| crystal | symmetry | theory | result |
|---|---|---|---|
| pyroxene CaMnGe2O6 | - | r2SCAN+U | volume 12.4 Å³ per atom |
| Co2GeO3 | P-1 | r2SCAN+U | n(O 2p) per atom summed over filled states 5.1; centre of gravity of the occupied O 2p states with respect to the top of the valence band -4.33 eV |
| IrPS | Pca2_1 | r2SCAN | electron m* (∥ c) 0.56 mₑ; electron effective mass along [100] 0.64 mₑ; effective mass of electrons along the crystallographic b axis 0.69 mₑ |
| K3La3SnS8 | R-3m | r2SCAN+rVV10 | energy above the ground-state hull 65 meV per atom; cohesive energy (E_coh) 4.72 eV atom⁻¹; density 3.41 g/cm^3; formation energy per atom including spin-orbit coupling -1.818 eV atom⁻¹ |